Calculated properties

compound, space group, theory, maximum local moment m_max [μ_B], net magnetization [T], absolute DOS spin polarization at E_F [%], min(E_non-FM) − E_FM [meV per magnetic atom]
Co3Rh4Pt, P4/mmm, r2SCAN, 2.25, 1.05, 18, 42